First-principles data

Task: estimate the HSE06 ΔSCF on r²SCAN+rVV10 geometries result for a C atom (bonded to H and 2 C; one of 5 alike) of intact adsorbed aniline on hydroxylated h-La2O3(0001) with 10.0 OH nm⁻² (adsorption density 0.83 nm⁻²) (remark: its lab check passed, but had no case like this; one of several forms of this termination; the surface is metastable, as it has a lower form; a bond of the surface opens; a little less sure, as it converged slowly).
Answer: core-level C 1s binding energy (from the vacuum level of the adsorbate-free surface, calibrated to one measured line) 289.02 eV

Task: estimate the harmonic transition-state theory on optB88-vdW//rev-vdW-DF2 result for the reaction O2* → 2 O* on Ru(10-15) precovered with 0.6 cymene per nm² (1.69 nm² cell, cymene: p-cymene) (remark: the same calculation in rev-vdW-DF2 missed its lab check on clean surfaces' barriers; the search may have missed a lower arrangement of the layer).
Answer: log10 of the backward rate constant in s⁻¹ (300 °C, per site at unit coverages) -17.9

Q: What does RPBE on rescaled r²SCAN geometries give for a freestanding 0.83 nm thick membrane with (110) surface orientation, made of hafnium disilicide (space group #63) (14 atomic layers, symmetric Si termination, as-cut d12 = 0.38 Å to the subsurface Si layer, T = 300 K, I ∥ [001]) (remark: not checked against measurements)?
A: The ballistic conductance per width (Fermi level shifted by -0.2 eV) is 5.97 G₀/nm, the ballistic conductance per width (Fermi level shifted by -0.1 eV) is 5.49 G₀/nm, the ballistic conductance per width (Fermi level shifted by +0.1 eV) is 4.47 G₀/nm and the ballistic conductance per width (Fermi level shifted by +0.2 eV) is 4.48 G₀/nm.

Q: What does DD-PBE0 on HSE06 geometries give for the Li_{Al}-Y_{Al} complex in aluminum nitride (charge -1, spin 1/2, about Cs symmetry, nucleus: N with 2 Al at 1.84 Å, 1 Y at 2.16 Å and 1 Li at 2.18 Å, with the most spin)?
A: The isotropic ¹⁴N hyperfine coupling a is 25.2 MHz, the axial ¹⁴N hyperfine coupling b (A∥ = a + 2b) is 32.9 MHz, the quadrupole coupling eQVzz/h of ¹⁴N is 5.82 MHz and the net spin on the atom (in its Voronoi cell) is 0.715 electrons.

Task: estimate the DFT (r2SCAN) result for Nb diffusion via vacancies in titanium disilicide (space group #63) (on the Ti site, paired with a V_Ti, axes a < c < b, rich limits from the pure elements or spontaneous vacancy formation, competing phases ignored) (remark: this method missed its lab check; an upper bound; diffusion in real samples may be far faster).
Answer: activation energy of diffusion with equilibrium vacancies (Ti-rich) 8.06 eV and activation energy of diffusion with equilibrium vacancies (Si-rich) 6.65 eV

Q: What does r²SCAN on r²SCAN+rVV10 geometries give for an Al atom (in C4H10AlO; bonded to O and C, and to 2 O of the surface) of the adsorbed product of the step O-H* + AlMe2(OiPr) → O-AlMe(OiPr)* + CH4 on OH-terminated amorphous Ta2O5 (4.7 OH nm⁻²) (adsorption density 0.79 nm⁻²) (remark: one small patch, and a learned potential made the glass; the surface is metastable, as it has a lower form; the product may have lower forms)?
A: The Bader charge of Al (ground state) is 2.41 e, the Bader charge of Al (with the core hole, counting its charge) is 2.74 e and the adsorbate's gain of Bader electrons with the core hole (which overstates the charge transfer) is 0.26.

Task: estimate the r²SCAN molecular dynamics result for one impact of a neutral 25 eV H atom on bare amorphous Al2O3 (incident along the normal, aimed at a point 0.1 Å from the highest Al atom, on a line that passes 0.10 Å from Al 0.5 Å below the top and 1.69 Å from O at the top, slab at 0 K, depths below the host's highest atom, negative above it) (remark: one trajectory, not a mean; a learned potential made the glass).
Answer: distance from the projectile to its nearest atom (at 5.7 fs) 1.40 Å, distance from the projectile to its nearest atom (at 6.7 fs) 2.07 Å, distance from the projectile to its nearest atom (at 7.6 fs) 2.70 Å and distance from the projectile to its nearest atom (at 8.6 fs) 3.22 Å

Task: estimate the DFT (r2SCAN) result for a Ga atom (with a share of the trapped electrons; neighbours O at 1.85, 1.91 and 1.98 Å; nearest metal Ga at 2.44 Å; 4.99 Å from the defect) at interstitial H (charge -1; as a hydroxyl; nearest metals Ga at 2.6 Å, Ga at 2.6 Å, Ga at 2.7 Å, Ga at 2.8 Å and Ga at 3.0 Å) in amorphous In-Ga-O with In:Ga = 1:5 (remark: such values missed their lab check; a learned potential made the glass; metals trap two of the electrons, and in HSE06 such forms are almost never as stable as charge +1; includes a lasting rearrangement of the glass).
Answer: quadrupole coupling C_Q of ⁷¹Ga -30.5 MHz and field-gradient asymmetry η 0.65